First-principles data

crystal, space group, system, method, remark, result
monoclinic ZrO2, -, "Co replacing Zr, N↑ − N↓ equivalent to 4 μB at q = -1 and 3 μB at q = -2", DD-r2SCAN, such values missed their lab check, classical (Franck-Condon) emission energy for radiative electron capture at charge -1 2.54 eV; vertical photoionisation energy for electron release from charge state -2 4.58 eV
baddeleyite-type HfO2, -, "Li replacing Hf, N↑ − N↓ equivalent to 3 μB at q = +2 and 2 μB at q = +1", HSE06, the same atoms are lower as another defect; the spin is unsure; such energies were too low in their lab check, classical (Franck-Condon) emission energy for radiative electron capture at charge +2 4.21 eV
β-Si3N4, P63/m, "interstitial O, net spin 1 μB at charge +1 and 0 μB at charge 0, in a metastable form at charge 0", r2SCAN, such energies were too low in their lab check, classical (Franck-Condon) emission energy for radiative electron capture at charge +1 3.78 eV; E_abs for hole photoemission to the valence band from q = +1 (vertical) 1.21 eV
β-Ga2O3, -, "N replacing O, O sublattice position coordinated by 3 Ga atoms, mean separation 1.91 Å, total spin magnetization 1 μB (charge state +2), 0 μB (charge state +1), metastable state of the +1 defect", DD-r2SCAN, the host also self-traps holes; such values missed their lab check, "vertical transition energy for radiative hole capture, initial charge state +1 0.91 eV; E_abs for hole photoemission to the valence band from q = +2 (vertical) 4.59 eV"
wurtzite GaN, P6_3mc, "Ga vacancy paired with Sc replacing Ga, N↑ − N↓ equivalent to 3 μB at q = 0 and 2 μB at q = -1", HISS, the spin is unsure; such values missed their lab check, "classical (Franck-Condon) emission energy for radiative electron capture at charge 0 1.56 eV; vertical photoionisation energy for electron release from charge state -1 3.02 eV; vertical transition energy for radiative hole capture, initial charge state -1 1.03 eV; E_abs for hole photoemission to the valence band from q = 0 (vertical) 2.50 eV"
4H-SiC, -, "Ir replacing Si, at the h site of Si, total magnetic moment 0 μ_B for q = +1 and 1 μ_B for q = 0", HSE06, such energies were too low in their lab check, "classical (Franck-Condon) emission energy for radiative electron capture at charge +1 1.07 eV; vertical photoionisation energy for electron release from charge state 0 1.67 eV; vertical transition energy for radiative hole capture, initial charge state 0 1.47 eV; E_abs for hole photoemission to the valence band from q = +1 (vertical) 2.07 eV"
alpha-Al2O3, R-3c, "Cd on Al's site, net spin 1 μB at charge 0 and 0 μB at charge -1", HSE06, such energies were too low in their lab check, "classical (Franck-Condon) emission energy for radiative electron capture at charge 0 5.90 eV; vertical photoionisation energy for electron release from charge state -1 7.64 eV; vertical transition energy for radiative hole capture, initial charge state -1 0.47 eV; E_abs for hole photoemission to the valence band from q = 0 (vertical) 2.22 eV"
diamond cubic Si, Fd-3m, "vacancy paired with Ge at a substitutional site, N↑ − N↓ equivalent to 0 μB at q = +2 and 1 μB at q = +1", DD-r2SCAN, such values missed their lab check, classical (Franck-Condon) emission energy for radiative electron capture at charge +2 1.02 eV; E_abs for hole photoemission to the valence band from q = +2 (vertical) 0.13 eV
α-quartz SiO2, -, "Mg replacing Si, N↑ − N↓ equivalent to 1 μB at q = -1 and 0 μB at q = -2", HISS, such values missed their lab check, "classical (Franck-Condon) emission energy for radiative electron capture at charge -1 3.59 eV; vertical photoionisation energy for electron release from charge state -2 6.59 eV; vertical transition energy for radiative hole capture, initial charge state -2 2.38 eV; E_abs for hole photoemission to the valence band from q = -1 (vertical) 5.38 eV"